DFT results

Si2Se [Cmcm, #63] | r²SCAN+rVV10 | K_0 40 GPa
VNi4Ge [C2/m, #12] | r²SCAN | K_0 219 GPa
Sr2MoO4 [Cmce, #64] | r²SCAN+U+rVV10 | K_0 136 GPa
Pb2MoO5 [C2/m] | r²SCAN | K_0 35 GPa
DyPd5Ga [P4/mmm, #123] | r²SCAN | K_0 142 GPa
Li3Cu13 [Amm2, #38] | r²SCAN | K_0 118 GPa
Bi3V16O32 [P1, #1] | r²SCAN+U | K_0 151 GPa
PdPt2Te6 [P-31m] | r²SCAN+rVV10 | K_0 58 GPa
La10Sn3Bi3 [P-62m, #189] | r²SCAN+rVV10 | K_0 49 GPa
C2H4O2SeS [Pc, #7] | r²SCAN+rVV10 | K_0 16 GPa
Tl2TiO3 [Pnma, #62] | r²SCAN+rVV10 | K_0 34 GPa
stannite copper cadmium germanium selenide [I-42m, #121] | r²SCAN | K_0 64 GPa
Y3ReC3 [Cmcm, #63] | r²SCAN | K_0 129 GPa
Sr4GaSb [Pnma, #62] | r²SCAN+rVV10 | K_0 28 GPa
CaSb2Te4 [R-3m, #166] | r²SCAN | K_0 23 GPa
Nb2Mn3Si [P63/mmc] | r²SCAN | K_0 180 GPa
quadruple perovskite CaCu3Mn4O12 [Im-3] | r²SCAN | K_0 232 GPa
Sr3Cu2Fe2O5Se2 [I4/mmm] | r²SCAN | K_0 99 GPa
LiMn2Al8 [Cm, #8] | r²SCAN | K_0 85 GPa
MgAg3In3 [Ia-3d, #230] | r²SCAN | K_0 64 GPa
GaGeSe [R-3m, #166] | r²SCAN+rVV10 | K_0 39 GPa
tantalum orthoborate [I41/amd, #141] | r²SCAN+rVV10 | K_0 306 GPa
potassium pentachloronitrosylruthenate [Pnma, #62] | r²SCAN+rVV10 | K_0 20 GPa
TbPd5Sb [P4/mmm, #123] | r²SCAN | K_0 137 GPa